Calculated properties

r2SCAN predicts that Fe2V5 in C2/m has a resistivity times mean free path along worst axis of 17.1 ×10⁻¹⁶ Ω m².
r2SCAN predicts that Ga2Mg6Rh in P-62m has a resistivity times mean free path along worst axis of 19.7 ×10⁻¹⁶ Ω m².
r2SCAN gives In5Sc6Ti in Cmmm a resistivity times mean free path along worst axis of 38.2 ×10⁻¹⁶ Ω m² and a spin polarisation of current of -31 %.
r2SCAN+rVV10 gives Am3Bi in P6_3/mmc a resistivity times mean free path along worst axis of 26.5 ×10⁻¹⁶ Ω m² and a spin polarisation of current of 33 %.